Simulation summary

## Au5Pd (C2/m, no. 12)
PBEsol results
formation energy from the elements: -0.05 eV atom⁻¹

## Au4BaSe3 (Cmcm, no. 63)
MACE-MPA-0 (machine-learned potential) results
formation energy from the elements: -0.43 eV atom⁻¹

## Pd5Ir3 (P4/mmm, no. 123)
r²SCAN results
formation energy from the elements: 0.15 eV atom⁻¹

## CaCu3O4 (Pm-3n)
BEEF-vdW results
remark: doubtful: it includes the strain energy of another functional's geometry
formation energy from the elements: -1.24 eV atom⁻¹

## Zn3MgS2Te2 (R3m, no. 160)
PBEsol results
formation energy from the elements: -0.61 eV atom⁻¹

## Ru4WTa5 (P4/mmm, no. 123)
HSE06 results
formation energy from the elements: -0.42 eV atom⁻¹

## MgSn2Se2Te (Fmm2)
PET-OMat-S (machine-learned potential) results
formation energy from the elements: -0.57 eV atom⁻¹

## AlTaGe (I4mm, no. 107)
MS-B86bl results
formation energy from the elements: -0.13 eV atom⁻¹

## CBr3F3Si (C2/m, no. 12)
r2SCAN+SOC results
remark: doubtful: it includes the strain energy of another functional's geometry
formation energy from the elements: -1.39 eV atom⁻¹

## Rb2MgZnF6 (Fm-3m)
PBEsol results
formation energy from the elements: -2.91 eV atom⁻¹

## ScGaH4F2 (I4/mmm)
HSE06 results
remark: doubtful: it includes the strain energy of another functional's geometry
formation energy from the elements: -1.18 eV atom⁻¹

## SnGa2ZnO6 (R3, no. 146)
HSE06 results
formation energy from the elements: -1.77 eV atom⁻¹

## In2Cu2CaS5 (P1, no. 1)
PET-OMAD-S (machine-learned potential) results
formation energy from the elements: -0.75 eV atom⁻¹

## ordered TiSi0.5Ge0.5 (Pmmm, no. 47)
revTPSS results
remark: doubtful: it includes the strain energy of another functional's geometry
formation energy from the elements: -0.61 eV atom⁻¹

## IrBO3 (R-3c, no. 167)
HSE06 results
remark: doubtful: it includes the strain energy of another functional's geometry
formation energy from the elements: -1.60 eV atom⁻¹

## Zn3NiTi8 (P4/mmm, no. 123)
PET-OMat-S (machine-learned potential) results
formation energy from the elements: -0.21 eV atom⁻¹

## ZnHg3S2Se2 (Cmm2, no. 35)
TM results
remark: doubtful: it includes the strain energy of another functional's geometry
formation energy from the elements: -0.25 eV atom⁻¹

## ordered Mg0.25Cd0.75Se (P21/m, no. 11)
PBEsol results
formation energy from the elements: -0.65 eV atom⁻¹

## V2Ni2Au2O11 (C2/m, no. 12)
PBE+U results
formation energy from the elements: -1.26 eV atom⁻¹

## Pd2NaCs3H4 (Amm2, no. 38)
vdW-DF3-opt1 results
formation energy from the elements: -0.26 eV atom⁻¹

## NiPt9Mg2 (P4/mmm, no. 123)
optB86b-vdW results
formation energy from the elements: -0.42 eV atom⁻¹

## V2NbSe4Te2 (P3m1, no. 156), FM spin arrangement
rev-vdW-DF2 results
formation energy from the elements: -0.57 eV atom⁻¹

## Nb5Ti4 (P-3m1, no. 164)
PET-MAD-S 1.6 (machine-learned potential) results
formation energy from the elements: 0.07 eV atom⁻¹

## Sn5SiGe6 (P3m1)
r²SCAN results
formation energy from the elements: 0.07 eV atom⁻¹